## gaseous Ir(C5Me5), name: (pentamethylcyclopentadienyl)iridium
ωB97M-V//ωB97X-D3(BJ) results
Ir 6s component of the MO hosting the attached electron after geometry relaxation of the anion: 52 %
Ir 5d component of the MO hosting the attached electron after geometry relaxation of the anion: 19 %
C 2p component of the MO hosting the attached electron after geometry relaxation of the anion: 14 %
share of the attached electron's orbital in the relaxed anion not accounted for by the isolated atoms' occupied shells: 13 %
RMS radius of the excess-electron orbital in the relaxed anion: 2.1 Å